DFT results

We ran r²SCAN on Sn_Ga + F near the interface of amorphous Al2O3 on amorphous InGaZnO4 (within non-crystalline InGaZnO4, 2.5 Å from interface no. 1) (remark: one site in one model; includes a wider rearrangement of the stack; not checked against measurements) and found that its binding energy (positive if bound) relative to interstitial F 6.3 Å into the amorphous InGaZnO4, Fermi level at the VBM of amorphous InGaZnO4 is -0.38 eV, its F binding energy relative to interstitial F 6.3 Å into a-InGaZnO4, positive if bound, EF at midgap of a-InGaZnO4 is 0.40 eV and its binding energy (positive if bound) relative to interstitial F 6.3 Å into the amorphous InGaZnO4, Fermi level at the CBM of amorphous InGaZnO4 is 0.40 eV.

When intact adsorbed aniline on (2×2)-O/Ru(0001) (0.25 ML, hcp hollow) (surface coverage 0.99 nm⁻²) is calculated with r2SCAN on r2SCAN+rVV10 geometries, the adsorbate-modified work function is 4.34 eV.

When H at the Ir Σ3 (112)[1-10] symmetric tilt GB (fcc) (0.72 nm² per solute atom) is calculated with PBEsol (remark: the same calculation in r2SCAN missed its lab check), the solute binding energy at the most stable site relative to an interstitial site in bulk Ir, negative if bound is -0.63 eV.

When a (001)-cut slab of θ-Al2O3 (C2/m) with 6 cationic layers and vacuum on both sides (indexed on a 11.8 × 2.9 × 5.6 Å cell, 2×1 cell, with 1 × (O added as a peroxide) on each face per 34 Å² cell) is calculated with LDA on r2SCAN+rVV10 geometries (remark: not checked against measurements), the specific surface energy (mean of both faces, relative to the crystal and free O2 at 0 K) is 1.68 J/m^2, the formation energy from bulk corundum (α, R-3c) and free O2 molecules at 0 K is 426.9 meV per cation, the energy of the crystal that it was cut from relative to the bulk α (corundum, R-3c) phase is 127.8 meV per cation, the energy change on O2 uptake by the bare film to form peroxide, per oxygen atom added (negative if favored) is -2.043 eV and the abs(E_vac(top face) − E_vac(bottom face)) is 0.00 eV.